Simulation summary

β-Si3N4(0001) terminated with 6.0 NH2 and 6.0 NH groups per nm², reaction N-SiH2(NH2)* + NH3 → N-SiH(NH2)2* + H2 (co-reactant's ligand exchange; following N-H* + SiH2(NEt2)2 → N-SiH2(NEt2)* + HNEt2 and then N-SiH2(NEt2)* + NH3 → N-SiH2(NH2)* + HNEt2; the grafted Si is bonded to one NH of the surface), 1.50 nm² cell
functional: r2SCAN+rVV10
zero-point correction to the activation barrier (from the adsorbed state): 0.03 eV
zero-point correction to the transition-state energy (relative to the separated reactants): 0.11 eV
zero-point correction to the adsorption energy before reaction: 0.08 eV
zero-point correction to the reaction energy (from the separated reactants to the separated products): -0.16 eV